Calculated properties

We ran LAK on r²SCAN geometries on the metal atom (of those within 4 Å) whose 1s level changes most at interstitial H (charge +1) in a-InGaZnO4 (cooling rate 270 K/ps) (remark: such values missed their lab check, which had only other elements; a learned potential made the glass; most sites include a lasting rearrangement of the glass) and found that its size of the quadrupole coupling C_Q of ¹¹⁵In (mean over 9 sites where that is In) is 218 MHz, its size of the quadrupole coupling C_Q of ¹¹⁵In (lowest of 9 sites where that is In) is 87 MHz, its size of the quadrupole coupling C_Q of ¹¹⁵In (highest of 9 sites where that is In) is 313 MHz, its scatter (1σ) of the size of the quadrupole coupling C_Q of ¹¹⁵In (over 9 sites where that is In) is 78 MHz and its size of the quadrupole coupling C_Q of ¹¹⁵In (mean over the 4 sites where it's bonded to 5 O) is 190 MHz.

We ran ωB97M-V/SMD//B3LYP-D4 on aqueous Si–N hydrolysis of the Si(NH2)2(OH)-NHSiH3 cluster model of SiN_x with water as the attacking species (4 further explicit waters, in pure water, associative path) (remark: this method missed its lab check; in ωB97M-V/SMD it lies below a neighboring minimum, so is no barrier from that side) and found that its Gibbs energy of the fourth transition state relative to the separated reactants (H transfer, 25 °C) is 27.8 kJ/mol.

We ran DFT (r2SCAN) on the P_i defect in orthorhombic NiSi (nickel monosilicide) (Pnma, No. 62) (P takes a site of Si and pushes that atom out, under 1 bar of P2, if no compound forms) (remark: not checked against measurements; the lowest interstitial has a host atom off its site, which may take a high barrier to reach; in the undisturbed crystal it would dissolve less, bind to vacancies much more strongly and perhaps move faster) and found that its log10 of the solubility in P atoms per host atom (100 °C) is -29.3, its log10 of the solubility in P atoms per host atom (400 °C) is -18.3 and its log10 of the solubility in P atoms per host atom (800 °C) is -13.1.

We ran transition-state theory on CCSD(T)//PBE0-D3(BJ) on the gas-phase reaction AlMe2(NiPr2) → AlHMe2 + iPrN=CMe2 (remark: not checked against measurements; the saddle lies below the separated products) and found that its log10 of the high-pressure rate constant in s⁻¹ (200 °C) is -1.8, its log10 of the high-pressure rate constant in s⁻¹ (300 °C) is 0.9 and its log10 of the high-pressure rate constant in s⁻¹ (400 °C) is 2.8.

When Ti_Zr–N_O in monoclinic zirconium oxide (charge +2, spin 1/2, on the O site with 3 Zr at a mean 2.09 Å, about C1 symmetry, nucleus: Ti with 6 O at 1.92 to 2.28 Å and 1 N at 2.02 Å, part of the defect, 2.02 Å from the atom with the most spin) is calculated with r²SCAN on HSE06 geometries (remark: transition-metal guests' couplings missed their lab check; the orbital term is left out, and may be large; in a test radical the isotropic part was over 25% off the all-electron value), the axial ⁴⁷Ti hyperfine coupling b (A∥ = a + 2b) is -0.47 MHz.

When the reaction O-Zr(MeCp)2(OMe)* + H2O → O-Zr(MeCp)2(OH)* + MeOH (co-reactant's ligand exchange; following O-H* + Zr(MeCp)2Me(OMe) → O-Zr(MeCp)2(OMe)* + CH4; the grafted Zr is bonded to one O of the surface) on low-cristobalite SiO2(101) carrying 4.9 single (Q³) SiOH groups per 100 Å² (1.63 nm² cell) is calculated with transition-state theory on r²SCAN+rVV10 (remark: this method missed its lab check on barriers; a higher saddle may lie on the way), the log10 of the rate of crossing the barrier in s⁻¹ (from the gas at 1 Torr, per free site, 100 °C) is -1.8, the log10 of the rate of crossing the barrier in s⁻¹ (from the gas at 1 Torr, per free site, 200 °C) is -1.1, the log10 of the rate of crossing the barrier in s⁻¹ (from the gas at 1 Torr, per free site, 300 °C) is -0.6, the log10 of the rate of crossing the barrier in s⁻¹ (from the gas at 1 Torr, per free site, 400 °C) is -0.2, the log10 of the rate constant of crossing the barrier in s⁻¹ (from the adsorbed state, 100 °C) is 2.7 and the log10 of the rate constant of crossing the barrier in s⁻¹ (from the adsorbed state, 200 °C) is 4.6.

When Pt on Hf's site in HfZrO4 (Pc) (polar orthorhombic phase, Hf and Zr in alternate (001) planes, charge +1, spin 1/2, about C1 symmetry, nucleus: O with 1 Pt at 1.92 Å, 1 Zr at 2.38 Å and 1 Hf at 2.43 Å, with the most spin) is calculated with hybrid DFT (HSE06), the isotropic ¹⁷O hyperfine coupling a is -48.2 MHz, the axial ¹⁷O hyperfine coupling b (A∥ = a + 2b) is -94.5 MHz, the quadrupole coupling eQVzz/h of ¹⁷O is 9.58 MHz, the field-gradient asymmetry η is 0.54, the net spin on the atom (in its Voronoi cell) is 0.608 electrons and the net s spin on the atom (in its PAW sphere) is 0.010 electrons.

When the formation of Si(OH)3(CH2NH2) and SiH3(OH) from Si(OH)2(OSiH3)(CH2NH2) and H2O in aqueous solution (undissociated molecules at 1 mol/L in pure water, no explicit solvent) is calculated with r²SCAN-D4/SMD//B3LYP-D4 (remark: checked against only a few measurements), the Gibbs energy of reaction at 25 °C is 5.5 kJ/mol.

When Sn-O hydrolysis TS in water, Sn(OH)3-OSn(OH)3 cluster model of SnO2 (4 further explicit waters, in pure water, hydrolysis; at this point: Sn-O breaks and H transfer) is calculated with ωB97M-V/SMD//B3LYP-D4, the Sn-O Wiberg bond order (bond to the leaving group) is 0.14, the intrinsic atomic orbital charge on the central Sn is 1.96 e and the intrinsic atomic orbital charge on the leaving O is -0.69 e.

When a Hf atom (bonded to 4 O at 2.07 to 2.12 Å and 3 N at 2.42 to 2.61 Å; 2.6 Å from the defect's centre; 0.8 Å into the amorphous HfO2 from the interface at the N face (000-1) of GaN) at an N dangling bond (backed by three Ga) (charge -1; 0.9 Å into the GaN from the interface at the N face (000-1) of GaN) in a stack of (0001) GaN capped with HfO2 is calculated with PBEsol ΔSCF on HSE06 geometries (remark: atoms' shifts narrowly missed their lab check; one small model of the interface; the frozen core made Hf's shifts 21% too large in test molecules), the core-level Hf 4f binding-energy shift (relative to the same atom without the defect) is -0.16 eV, the initial-state part of the Hf 4f shift (relative to the same atom without the defect) is -0.14 eV and the final-state (screening) part of the Hf 4f shift (relative to the same atom without the defect) is -0.02 eV.

We ran RPBE on rescaled r²SCAN geometries on a self-supporting film (orientation (101), thickness 0.44 nm) of tetragonal Al3Zr (zirconium trialuminide) (I4/mmm, No. 139) (D023 structure, 9 atomic layers, both faces Al-terminated and cut 0.49 Å above the next Al layer, 300 K, current along [1-1-1]) (remark: not checked against measurements; the relaxation wasn't fully converged; functionals differ widely on its moments) and found that its ballistic conductance per width (Fermi level shifted by -0.2 eV) is 2.75 G₀/nm, its ballistic conductance per width (Fermi level shifted by -0.1 eV) is 3.16 G₀/nm, its ballistic conductance per width (Fermi level shifted by +0.1 eV) is 2.75 G₀/nm and its ballistic conductance per width (Fermi level shifted by +0.2 eV) is 2.93 G₀/nm.

We ran r²SCAN+rVV10 on the reaction H2O(g) → OH* + H* (dissociative adsorption) at facing atoms of two dimer rows (bare Si and bare Si) on clean Si(001)-2×1 (2.36 nm² cell) (remark: a state with two lone dangling bonds may have a lower, spin-polarized form) and found that its zero-point correction to the reaction energy (from the separated reactants to the product) is 0.03 eV.

When a C atom (bonded to 3 H and N; one of 8 alike) of intact adsorbed Hf(NMe2)4 on clean hexagonal La2O3(0001) (coverage 0.83 per nm²) is calculated with r²SCAN on r²SCAN+rVV10 geometries, the Bader charge of C (ground state) is 0.36 e and the range of the initial-state C 1s shifts over the like atoms (highest less lowest) is 0.66 eV.

We ran r²SCAN on HSE06 geometries on the Zn_Ti defect in tetragonal strontium titanium oxide (I4/mcm, No. 140) (charge -1, spin 1/2, about C1 symmetry, nucleus: Sr with 12 O at 2.51 to 2.97 Å, 2.51 Å from the atom with the most spin) (remark: this charge is never the stable one; some of the distortion may be the host's own; the isotropic part lacks core polarization) and found that its isotropic ⁸⁷Sr hyperfine coupling a is 4.84 MHz and its axial ⁸⁷Sr hyperfine coupling b (A∥ = a + 2b) is -0.29 MHz.

When a surface W atom (bonded to 10 W, and to Ga of the adsorbate; level with the adsorbate-free surface's top heavy atom; one of 3 alike) beside the adsorbed product of the step GaMe3 → GaMe2* + Me* on clean W(110) (coverage 0.88 per nm²) is calculated with RPBE ΔSCF on r²SCAN+rVV10 geometries (remark: its lab check passed, but had no case like this; the product may have lower forms), the core-level W 4f7/2 binding energy (from the Fermi level, calibrated to one measured line) is 31.15 eV and the core-level W 4f7/2 binding-energy shift (relative to the substrate's own line) is -0.24 eV.

We ran r²SCAN+rVV10 on the reaction N-H* + InMe3 → N-InMe2* + CH4 (first ligand exchange) on amorphous Si3N4 with 4.3 NH2 and 4.3 NH per nm² (1.16 nm² cell) (remark: one patch of a glass that a learned potential made) and found that its highest occupied level of the slab (before the step, relative to vacuum) is -4.51 eV, its lowest unoccupied level of the slab (before the step, relative to vacuum) is -0.78 eV, its change in the cell's outward dipole (at the transition state, from the surface before the step) is -0.37 e Å and its Hirshfeld charge of the reacting N atom (at the transition state) is -0.34 e.

We ran RPBE//r²SCAN+rVV10 on AlN(0001) with a 3/4 ratio of F to top-layer Al, after replacement of 4.0 N per nm² with 3 F per N (1.00 nm² cell) (remark: a rebuilt layer, which a real surface needn't reach; the polar slab has an unscreened field) and found that its shift of the vacuum level from the unmodified surface (against the potential deep in the slab) is 0.35 eV.

We ran DFT-PBEsol on polar orthorhombic (Pca21) Hf0.5Zr0.5O2 with Se on 6.25% of the anion sites (stress-free, one quasi-random Hf16Zr16O60Se4 cell) (remark: not checked against measurements) and found that its lattice constant a is 5.292 Å, its lattice constant b is 5.161 Å and its lattice constant c is 5.098 Å.

We ran PBEsol ΔSCF on r²SCAN+rVV10 geometries on a C atom (in C11H10Co2O5; bonded to 2 C and 2 Co) of the adsorbed product of the step CCTBA → CO* + C11H10Co2O5* (CCTBA dissociates at its Co-C bond) on clean monoclinic HfO2(-111) surface (coverage 0.76 per nm²) (remark: its lab check passed, but had no case like this; the product may have lower forms) and found that its core-level C 1s binding energy (from the vacuum level of the adsorbate-free surface, calibrated to one measured line) is 289.87 eV.

We ran DD-r²SCAN on Zn_Ga–As_N in hexagonal gallium(III) nitride (in its lowest form at each charge) (remark: not checked against measurements) and found that its relaxation volume (charge 0) is 16.9 Å³, its slope of the formation energy with tensile biaxial strain in the (001) plane (charge 0) is -291 meV/%, its slope of the formation energy with tensile strain under uniaxial stress along [100] (charge 0, minimum over orientations) is -140 meV/% and its slope of the formation energy with tensile strain under uniaxial stress along [100] (charge 0, maximum over orientations) is -77 meV/%.

We ran r²SCAN with HSE06 band edges on Cd on B's site in Al7BN8 (Cm) (an ordered alloy) (remark: the host's gap may be too narrow; this method missed its lab check) and found that its transition level above valence band (0/-1) is 1.01 eV and its transition level below conduction band (0/-1) is 4.07 eV.

We ran r²SCAN ΔSCF on an O atom (of a hydroxyl; neighbours Ga at 2.18 Å (which has 6 O), In at 2.22 Å (5 O), In at 2.45 Å (6 O); H at 0.967 Å; 0.97 Å from the defect) at an O vacancy holding two H (charge +2; as one H on metal and a hydroxyl; the missing O was bonded to 2 In and 1 Ga; nearest metals Ga at 1.9 Å, In at 2.2 Å, In at 2.2 Å, In at 3.4 Å and In at 3.7 Å) in amorphous indium gallium oxide with an atomic In:Ga ratio of 2:1 (remark: a learned potential made the glass; without the cell's charged background, about 0.2 eV higher per unit of positive charge) and found that its core-level O 1s binding-energy shift (relative to its element's mean in the defect-free film) is 1.77 eV.

When an ordered monolayer of the carboxylic acid C9H18O2 (R-COOH → RCOO* + ½ H2, R = octyl) on clean Pd(111) (4.36 molecules per nm², 2 per cell) is calculated with rev-vdW-DF2 (remark: this kind of calculation missed its lab check; r2SCAN+rVV10's magnetism here may be an artefact), the monolayer thickness (from the uncoated surface's top atom to the molecules', not counting H) is 10.5 Å.

We ran r²SCAN (VASP) on Cu interstitial at the (111) CTB in cubic BP (boron monophosphide) (F-43m, No. 216) (a rotation twin, charge +1) and found that its Bader charge of Cu (on the lowest site in the fault) is 0.4 e, its shortest Cu-B distance (on the lowest site in the fault) is 2.043 Å, its Bader charge of Cu (far from the fault) is 0.4 e and its shortest Cu-B distance (far from the fault) is 2.053 Å.

When an ordered monolayer of the amine C10H6F17N (R-NH2 → RNH2*, R = 1H,1H,2H,2H-perfluorodecyl) on clean Ir(111) (3.14 molecules per nm², 2 per cell) is calculated with optB88-vdW on rev-vdW-DF2 geometries (remark: not checked against measurements; a thicker slab probably binds a little more strongly), the reaction energy per molecule (from the uncoated surface and the gas, negative if favourable) is -2.33 eV.

When the transfer of one hydrogen atom from H2O* to the surface, leaving OH*, on Rh(211) initially covered with 1.7 EtCp groups/nm² (1.78 nm² cell) is calculated with RPBE//rev-vdW-DF2 (remark: not checked against measurements), the reaction energy (each species adsorbed separately) is -0.38 eV.

When polar orthorhombic (Pca21) HfO2 with La on 6.25% of the cation sites and compensating vacancies on 1.56% of the O sites ((111) film at +1% biaxial strain, one quasi-random Hf30La2O63 cell, uniform polarization reversal through the tetragonal structure) is calculated with DFT-PBEsol (remark: not checked against measurements), the switching barrier is 70.5 meV per formula unit, the energy of the reversed state relative to the start, with the dopants left in place is 37.5 meV per formula unit and the spontaneous polarization (half the charge switched along c) is 46.0 μC/cm².

When the ligand transfer F* + HCOOH → HCOO* + HF, which hands HCOO to a top Al atom (originally bonded to 2 O and 2 F) on amorphous Al2O3 (7.2 F nm⁻²) (1.11 nm² cell) is calculated with ωB97M-V//r²SCAN+rVV10 (remark: not checked against measurements; one patch of a glass that a learned potential made; the surface is metastable, as it has a lower form), the adsorption energy before reaction (negative if bound) is -1.08 eV and the reaction energy (from the separated reactants to the separated products, in the surface's lowest form found) is -0.29 eV.

When the reaction Si-O + HBr → Si-Br + H-O of one molecule with one Si-O bond in BPSG with an atomic ratio B:P:Si = 3:2:14 (modeled as Si28B6P4O75) (at one 1.61 Å bond picked as typical, with the attacked Si bonded to 4 O, and the leaving O to 2 Si at an angle of 150° to the bond, before the molecule comes) is calculated with r²SCAN+rVV10 (remark: the glass is a bond-switching model), the Bader charge of the attacked Si is 3.27 e and the Bader charge of the leaving O is -1.63 e.

We ran r²SCAN+rVV10//rev-vdW-DF2 on the elementary step cyclo[CH2CH2CH2CH2CH2]_ads → cyclo[CH2CH2CH2CH2CH]_ads + H_ads at the Si-terminated Mo5Si3(110) surface (remark: not checked against measurements) and found that its reaction energy (each species adsorbed separately) is -0.29 eV.

When the cleavage of the Si-N bond in SiF3-NHSi(NH2)3 (a Si3N4 model cluster) by aqueous F⁻ (3 further explicit waters, etchant at 1 mol/L, associative path) is calculated with ωB97M-V/SMD//B3LYP-D4 (remark: this method missed its lab check; ωB97M-V's Si-N barriers are far below those from measured etch rates), the gas-phase electronic part of the Gibbs energy barrier at 25 °C is -26.2 kJ/mol, the continuum solvation part of the Gibbs energy barrier at 25 °C is -6.9 kJ/mol, the zero-point part of the Gibbs energy barrier at 25 °C is 14.2 kJ/mol, the thermal enthalpy part of the Gibbs energy barrier at 25 °C is -5.4 kJ/mol and the entropic (-TΔS) part of the Gibbs energy barrier at 25 °C is 67.4 kJ/mol.

We ran DFT (r2SCAN) on cubic CaO (calcia) (Fm-3m, No. 225) (in shear on (111) along [11-2], other stresses relaxed) and found that its true shear stress (at 1.4% shear strain) is 1.18 GPa, its true shear stress (at 3.5% shear strain) is 2.98 GPa, its true shear stress (at 7% shear strain) is 5.99 GPa, its true shear stress (at 10.5% shear strain) is 8.92 GPa, its true shear stress (at 14% shear strain) is 11.7 GPa and its true shear stress (at 17.5% shear strain) is 14.1 GPa.